Computed values

Al<sub>2</sub>In<sub>3</sub>P<sub>2</sub>As<sub>3</sub> (R3m) by HSE06 hybrid DFT (remark: without LO-TO splitting) → highest zone-center phonon frequency 438 cm-1
Mo3Ag (Immm) by HSE06 hybrid DFT (remark: without LO-TO splitting) → highest zone-center phonon frequency 258 cm-1
Co<sub>3</sub>BeTa<sub>2</sub> (R-3m) by MACE-MPA-0 (machine-learned potential) (remark: without LO-TO splitting) → highest zone-center phonon frequency 528 cm-1
MoV<sub>2</sub>TiO<sub>6</sub> (R3), -1.2% biaxial strain in the (11-20) plane by r2SCAN meta-GGA (remark: doubtful; without LO-TO splitting) → highest zone-center phonon frequency 632 cm-1